DFT results

PBEsol gives MgCdZn2S4 (Amm2, orthorhombic) a calculated minimum vertical band gap of 1.884 eV.
HSE06 gives RbPtO6I (P312, trigonal) (+1.6% isotropic strain within the (11-20) plane) a calculated minimum vertical band gap of 3.791 eV.
GLLB-SC predicts that AsNO (Cc, monoclinic) has a calculated minimum vertical band gap of 5.412 eV.
HSE06+D3(BJ) predicts that monoclinic InSe (+1.12% shear, axes [010] and [100]) has a calculated minimum vertical band gap of 1.719 eV, an energy difference ΔE with respect to the unstrained lattice of 0.189 meV per atom and a tangential stress of 0.305 GPa. Experimentally, unstrained InSe (layered) has a smallest direct gap of 1.42 eV (optical).